First-principles data

Au4Cu (I4/mmm) by PET-MAD-S 1.6 (machine-learned potential) -> K0 124 GPa
hcp Ru (P63/mmc), Li substituting for Ru, 1 in 36 by r²SCAN -> DOS within ~0.4 eV of EF 0.805 states/eV per atom
Ti2MoAl (P4/mmm), (110) surface, 11.4 Å film by HSE -> DOS within ~0.2 eV of EF 0.659 states/eV per atom
YAuSi (Pnma), neutral O interstitial, 24-atom cell, from the pure elements by HSE (remark: doubtful: it includes the strain energy of another functional's geometry) -> defect formation energy -3.32 eV
tetragonal NiCo2Ta(100) surface (I-4m2), 9.0 Å thick film by OFR2 -> DOS within ~0.2 eV of EF 1.027 states/eV per atom, spin polarization near EF -25.90 %, largest local spin magnetic moment μ_spin 1.628 Bohr magnetons
orthorhombic AlTi2O5(001) surface (Cmcm), 9.7 Å thick film by GGA-PBEsol -> work function 3.10 eV
monoclinic Rh3PdLa4 (Cm) by r²SCAN -> E_form -0.81 eV atom⁻¹
Mg2Pd4Sn3 (C2/m) by r2SCAN+SOC -> theoretical E_gap 0.00 eV